Calculations on Cs2CaSe2 (Ibam) with GW (G0W0@r²SCAN) yield a theoretical VBM–CBM gap of 3.68 eV. With r²SCAN+D3(BJ), we obtain for P substituting for S (site 2 of 3) in MoVS3Se (Pmm2) (1 in 12) a substitutional energy of 1.87 eV.